Calculated properties

MnBiSbO6 (P312) by HISS -> maximum phonon frequency at Γ (simulation cell) 694.5 cm-1, largest atomic spin magnetic moment 4.565 Bohr magnetons